First-principles data

[DFT (r2SCAN)] TiReGe [P-62m]: cell parameter a = 6.903 Å, cell length c = 3.273 Å, calculated density = 11.31 g/cm³, avg. NN distance rNN = 2.551 Å, shortest bond length from Re to its first coordination sphere = 2.457 Å, distance from Re to its farthest first-shell neighbor = 2.568 Å
[DFT-PBEsol] La3TiAl2O9 [P4/mmm]: cell parameter a = 3.822 Å, cell length c = 11.47 Å, calculated density = 6.567 g/cm³, avg. NN distance rNN = 2.048 Å
[DFT-PBEsol] Sn₂LaKO₆ [P4/mmm, no. 123], under uniaxial strain of +1.5% in the [001] direction: cell parameter a = 4.033 Å, cell length c = 8.299 Å, calculated density = 6.292 g/cm³, avg. NN distance rNN = 2.194 Å, shortest bond length from La to its first coordination sphere = 2.694 Å, distance from La to its farthest first-shell neighbor = 2.852 Å
[DFT-PBE] Ga2BAs3 [Imm2], -2% biaxial strain in the (010) plane: cell parameter a = 3.744 Å, unit cell dimension b = 11.64 Å, cell length c = 5.402 Å, calculated density = 5.291 g/cm³, avg. NN distance rNN = 2.216 Å, shortest bond length from As to its first coordination sphere = 2.088 Å